{"formula": "AsSCl", "sg": "P6_3mc", "xc": "PBEsol+D3(BJ)", "calculated energy gap [eV]": 1.32}
{"formula": "BaCuSb", "sg": "P-6m2", "xc": "DFT (LDA)", "volume [A^3/atom]": 27.1}
{"formula": "hexagonal diamond tin", "xc": "r²SCAN-L", "electronic DOS in a window of about ±0.2 eV centered on the Fermi energy [states/eV per atom]": 0.037}
{"formula": "Sb3GaN2As2", "sg": "Cmm2", "case": "on the lattice of In3GaN2As2", "xc": "N12", "electronic DOS in a window of about ±0.2 eV centered on the Fermi energy [states/eV per atom]": 0.316}